Simulation summary

At the r2SCAN level, KSc4B4O2N in P-3m1, no. 164 (spin-orbit: if heavy) shows an electrical resistivity due to phonon scattering at 300 K along the least resistive direction of 51.37 μΩ cm, a resistivity anisotropy ρ_max/ρ_min of 12.82, an electrical resistivity due to phonon scattering at 77 K in the Ziman approximation, using r2SCAN with any correction for spin-orbit interaction of 2.90 μΩ cm, a (1/ρ)(dρ/dT) of the phonon-limited resistivity at 300 K in r2SCAN with any SOC correction of 0.498 % per K, a τ_Drude (300 K, r2SCAN, SOC-corrected where applicable) of 12.7 fs and a plasma frequency (r2SCAN, with any SOC correction) of 2.28 eV.